[DFT-r2SCAN] SnMoO3 (R-3): net magnetization = 0.0 μB/atom
[r2SCAN+rVV10] orthorhombic In1 Li1 Mg2 O4 (No. 65): net magnetization = 0.0 μB/atom